| Crystal | Space group | Theory | Remark | Result |
|---|---|---|---|---|
| Nb4Ni | Fmmm | PET-OMat-S (machine-learned potential) | without LO-TO splitting | highest optical phonon frequency at Γ 230 cm⁻¹ |
| ordered In0.25Ga0.5Al0.25Sb | P-42m | DFT-HSE06 | - | formation enthalpy -0.24 eV/atom |
| NaTl2AlF6 | Fm-3m | DFT-PBEsol | - | formation enthalpy -2.74 eV/atom |
| Cd6TeSe5 | P31m | DFT-HSE06 | doubtful: it includes the strain energy of another functional's geometry | enthalpy of mixing ΔH_mix from the P63mc end members CdSe and CdTe 5.520 meV per atom |
| RbCs2TeH | P4/mmm | MACE-MPA-0 (machine-learned potential) | without LO-TO splitting | highest optical phonon frequency at Γ 628 cm⁻¹ |
| BeHg3S4 | I-42m | TASK | - | hole effective mass mh* harmonically averaged over directions 0.320 mₑ |
| Rb2MgO2 | Ibam | BEEF-vdW | - | lowest optical phonon frequency at Γ (imaginary shown as negative) 46.86 cm⁻¹ |
| V3CN2 | Ima2 | DFT-PBEsol | - | cell volume per atom 9.2 Å3/atom |
| Ag3InGa2O6 | C2/m | OFR2 | - | cell volume per atom 12.8 Å3/atom |
| Ag2LaYSe4 | P2/m | DFT-r2SCAN | - | formation enthalpy -1.42 eV/atom |
| V6Sn2O | Fm-3m | PET-OMat-S (machine-learned potential) | doubtful: the cell is unstable against strain in DFT | bulk modulus B0 101 GPa |
| Lu3InS6 | R3 | DFT-HSE06 | - | calculated direct gap Eg,dir 3.136 eV |